First-principles data

Ag4ScGaB2S8 (C2) | MACE-MPA-0 (machine-learned potential) | bulk modulus 66 GPa
Sc2Rh4Au2B (I4/mmm) | PBEsol | bulk modulus 198 GPa
CoAl2 (#225) | LDA | bulk modulus 133 GPa
Sr (Im-3m) | WC | bulk modulus 15 GPa; vs observed: Sr (Fm-3m): bulk modulus 11.6 GPa (298 K, isothermal)
Zr2Sn (#194) | SevenNet-0 (machine-learned potential) | bulk modulus 106 GPa
HfRh4In2Si (#123) | HSE06 | bulk modulus 199 GPa
Zr3TiIn2C2 (#156) | r2SCAN | bulk modulus 127 GPa
Rb2ZnF2I2 (#139) | PBEsol | bulk modulus 17 GPa
SrB2O3F2 (#157) | SevenNet-0 (machine-learned potential) | bulk modulus 70 GPa
CsNbCl3 (#194) | PET-OMat-S (machine-learned potential) | bulk modulus 16 GPa
SrCd2Pt (#63) | PBEsol | bulk modulus 58 GPa
Mn2Al (#139) | HSE06 | bulk modulus 212 GPa
La2PtNi3 (#166), in the Ca2PtNi3 lattice | MACE-MPA-0 (machine-learned potential) | bulk modulus 154 GPa
ScBr2I (C2/m) | r2SCAN+D3(BJ) | bulk modulus 16 GPa
Y2TeS (#160) | LDA | bulk modulus 91 GPa
Pd3Al (#221) | r2SCAN | bulk modulus 184 GPa
V2Al (#139) | HSE06 | bulk modulus 166 GPa
Ta3Ag (#223) | PBEsol | bulk modulus 201 GPa
GaS (#225) | LDA | bulk modulus 85 GPa; vs observed: GaS (P63/mmc): bulk modulus 37 GPa
NaBaZnSb (#216) | PET-OMat-S+D3(BJ) (machine-learned potential) | bulk modulus 27 GPa
YGeTaO6 (#162) | SevenNet-l3i5 (machine-learned potential) | bulk modulus 136 GPa
Nb3TaMo4 (#123) | MACE-MPA-0 (machine-learned potential) | bulk modulus 259 GPa
Co4PdCu (#174) | PET-OMat-S (machine-learned potential) | bulk modulus 180 GPa
BiTaO4 (#13) | PBEsol | bulk modulus 128 GPa